First-principles data

Within HSE06, 1T-tantalum disulfide is found to have a theoretical E_g of 0.00 eV. LiHfCoGe (F-43m) was studied in TASK, where its theoretical E_g equals 1.64 eV. monoclinic Pb3As2O8 (C2/m) (on the lattice of Pb3P2O8) was studied in HSEsol, where its theoretical E_g equals 4.35 eV. Within HISS, orthorhombic Sc4GeSe3 (Cmmm) is found to have a theoretical E_g of 0.00 eV. Within HSE06, hexagonal Co3HoB2 (P6/mmm) is found to have a theoretical E_g of 0.00 eV. cubic AlPd3 (Pm-3m) (on the lattice of Pd3Sn) was studied in HSE06, where its theoretical E_g equals 0.00 eV. Within GW (G0W0 from r²SCAN), MoF6 (Pnma) (-0.75% uniaxial strain along [001]) is found to have a theoretical E_g of 7.60 eV. La2VNiO6 (R-3) (-1% biaxial strain in the (0001) plane) was studied in HSE06 (remark: not the ground state), where its theoretical E_g equals 2.71 eV. rhombohedral InScSe3 (R3m) was studied in HSEsol, where its theoretical E_g equals 1.73 eV. monoclinic MgAu3Mn (P21/m) (on the lattice of MnAu3Al) was studied in HISS, where its theoretical E_g equals 0.00 eV. tetragonal TaTl2SCl5 (I4mm) was studied in LDA, where its theoretical E_g equals 2.06 eV. LaGa2 (P6/mmm) (+1% uniaxial strain along [1-100]) was studied in HISS, where its theoretical E_g equals 0.00 eV. As measured, unstrained LaGa2 (P6/mmm) has a band gap of 0 eV (a metal, no gap). Within vdW-DF-cx, InGaAlP3 (I4mm) is found to have a theoretical E_g of 0.00 eV. A sheet of SnInSbTe4 was studied in HSE06, where its theoretical E_g equals 0.61 eV. Within SCAN+rVV10, hexagonal ZnCuAs (P63mc) (-1.5% biaxial strain in the (11-20) plane) is found to have a theoretical E_g of 0.00 eV. Within PBEsol+DMFT, tetragonal AlMn2 (I4/mmm) is found to have a theoretical E_g of 0.00 eV. Within rSCAN, stannite ZnCu2SiTe4 (-3% biaxial strain in the (110) plane) is found to have a theoretical E_g of 0.18 eV. As measured, unstrained ZnCu2SiTe4 (stannite, I-42m) has a band gap of 1.47 eV (300 K, direct). rhombohedral InCuSi2O6 (R3) was studied in M06-SX, where its theoretical E_g equals 2.94 eV. CSe (P213) was studied in r²SCAN+rVV10, where its theoretical E_g equals 2.13 eV. Within HSE06+D3(BJ), monoclinic ZrNbSe2Te2 (C2/m) is found to have a theoretical E_g of 0.00 eV. Within HSE06, triclinic HgAg2GeSOTe2 (P1) is found to have a theoretical E_g of 0.31 eV. TiV2S6 (P-31m) was studied in r²SCAN+rVV10, where its theoretical E_g equals 0.00 eV. tetragonal magnesium indium selenide (I-4) was studied in HSE03, where its theoretical E_g equals 2.16 eV. trigonal CrWSi4C6 (P3m1) (+1.6% biaxial strain in the (0001) plane) was studied in HSE06, where its theoretical E_g equals 0.00 eV.